{"compound": "BaAg4Ge", "space_group": "Cmcm", "method": "r2SCAN", "width of hyperbolic range [eV]": 0.00, "mean interband ε2 from 800 to 2500 nm": 40}
{"compound": "PtZnIn", "space_group": "P-62m", "method": "r2SCAN", "width of hyperbolic range [eV]": 0.00, "mean interband ε2 from 800 to 2500 nm": 72}
{"compound": "intermetallic Mg2Zn2In3", "space_group": "Cmmm, no. 65", "method": "r2SCAN", "width of hyperbolic range [eV]": 0.00, "mean interband ε2 from 800 to 2500 nm": 71}
{"compound": "intermetallic LaRhAgGa2", "space_group": "P4/nmm, no. 129", "method": "r2SCAN", "width of hyperbolic range [eV]": 0.00, "mean interband ε2 from 800 to 2500 nm": 39}